Crystal; Symmetry; System; Method; Computed band gap [eV]; experiment
Ga₂Al₃P₄As; Imm2; P = 8 GPa; GW (G0W0@r2SCAN); 2.09; -
ZrRuC; P-62m; -; r2SCAN; 0.00; -
LiCu₂VSe₂S₂; P2; -; HSE06; 1.78; -
chalcopyrite AIS; I4̄2d; uniaxial strain ∥ [100]: +1%; HISS; 2.09; unstrained AgInS2 (tetragonal chalcopyrite, I-42d): band gap 1.87 eV
inverse Heusler Mn₂FeGa; F4̄3m; (001) biaxial strain, ε∥ = -3%, ε⊥ = 0; HSE06; 0.00; -
indium(III) arsenate; I4̄; -; HSE06; 4.73; -
ScAlN₂; R3̄m; uniaxial strain ∥ [112̄0]: -0.8%; HSE06; 1.88; -
ZnRuAs; P6̄2m; -; HSE06; 0.00; -
SrCaPt₂Ga; Imm2; (010) biaxial strain, ε = -1%; HSEsol; 0.00; -
Cs2LiInI4; P2/m; -; HSE06; 3.26; -
vanadium diantimonide; I4/mcm; (110) biaxial strain, ε = -3%; HISS; 0.00; -
SrBiAsO₆; P312; -; r2SCAN+D3(BJ); 2.25; -
Sr₄Sb₂O; I4mm; in the Sr₄Bi₂O lattice; DD-RSH-CAM+SOC; 1.60; -
NaS; R3m; on the lattice of NaSe; evGW0@r2SCAN; 3.55; -
HfZrO; P3m1; +2.4% [0001]/[11̄00] shear strain; HSE06; 0.00; -
Nb2ZnC; P63/mmc; -; LDA; 0.00; -